ZnHfO₃ (Pca2₁) was studied in r2SCAN, where its ρ_calc equals 8.53 g/cm^3, its signed distance to the hull of all other phases (positive above) equals 30 meV per atom and its cohesive energy equals 6.18 eV per atom.

CaBiFeO₄ (Pbca) was studied in r²SCAN+U, where its ρ_calc equals 5.49 g/cm^3 and its signed distance to the hull of all other phases (positive above) equals 6 meV per atom.

Mn3RuSi4 (R3) was studied in r2SCAN, where its shear modulus G equals 108 GPa and its Young's modulus equals 271 GPa.

NbTcP₂ (P-6m2) was studied in r2SCAN, where its formation enthalpy equals -0.78 eV per atom.